Simulation summary

Formula  Case  Functional  Remark  Result
one Ca atom on free-standing monolayer 1T-TiS2 with two S vacancies, one in each face and as close as they can be  where it lands  r2SCAN+rVV10  -  Ca Bader charge 1.56 e; shortest Ca–S distance d_min 2.68 Å; shortest Ca–Ti distance d_min 3.17 Å
surface reaction Al(CH₂CHCH₂)(CH₃)₂_ads → Al(CH₂CHCH₂)(CH₃)_ads + CH₃_ads on NiAl(100), Al termination  -  r2SCAN+rVV10//rev-vdW-DF2  this method puts whole depositions too far uphill  ΔE of reaction with adsorbates at infinite separation -0.22 eV
solid Ir(thd)3  molecular crystal, space group C2/c, 4 formula units per primitive cell, hypothetical packing copied from the Sc analogue, an ordered model of a disordered crystal  rev-vdW-DF2  -  mean Ir–O bond distance 2.016 Å; smallest intermolecular C–H separation 2.67 Å; intermolecular d_min(H···H) 2.14 Å; intermolecular d_min(C···C) 3.42 Å
RuO(CH₂CHCHCH₂)(a) → Ru(CH₂CHCHCH₂)(a) + O(a) on the Ru(101̄5) surface with a preadsorbed oxygen density of 8.9 atoms/nm²  1.35 nm² cell  r2SCAN+rVV10//rev-vdW-DF2  this method puts whole depositions too far uphill; the layer rearranges into a higher form than its reference, and a lower one may exist; the search may have missed a lower arrangement of the layer  ΔE of reaction with adsorbates at infinite separation -0.01 eV
cluster of 2 Rh atoms on Mo(110) precovered with 0.5 ML of O at threefold sites in a (2×1) pattern  lowest form found, including any reaction with the surface  r2SCAN+rVV10  this method missed its lab check; may include a change of the surface itself; it reacts with the surface, and a lower structure may well be missing  energy gain per atom on clustering of isolated adatoms (positive if clustering is favourable) -0.02 eV; E/atom above the bulk metal 0.81 eV
the aqueous cleavage of the Si-N bond of Si(OSiH3)(NH2)2-NHSiH3 (a cluster model of silicon oxynitride) by HF with HCl  3 further explicit waters, etchant at 1 mol/L, its parts already together, associative path  B3LYP-D4/C-PCM  this method missed its lab check; probably overstates the barrier, as another protonated group would leave first; ωB97M-V's Si-N barriers are far below those from measured etch rates  ΔG(lower → upper point) at T = 25 °C using the barrier-determining pair from ωB97M-V 26.3 kJ/mol
fluorinated monoclinic HfO2(-111), with 18.3 F per nm²  F atom (in a molecule with no bond to the surface; bonded to Cl; F-Cl 1.63 Å) of intact adsorbed ClF3, coverage 0.76 per nm²  r2SCAN+rVV10  the surface is metastable, as it has a lower form; partly dissociated, with a bond stretched by over 18%; a bond of the surface opens  height h above the top non-H atom of the adsorbate-free slab 2.4 Å
SiH₃N(CH₃)₂* → SiH₂N(CH₃)₂* + H* on the Ni-terminated (100) surface of δ-Ni₂Si (b < a < c setting) with 5.7 CO/nm² preadsorbed  1.05 nm² cell  harmonic transition-state theory on RPBE//rev-vdW-DF2  the layer rearranges into a higher form than its reference, and a lower one may exist; may be too fast, as any rise to the separated fragments isn't counted  log10 of the unblocked reaction probability per gas-surface encounter at 300 °C (no blocking by the layer) -1.8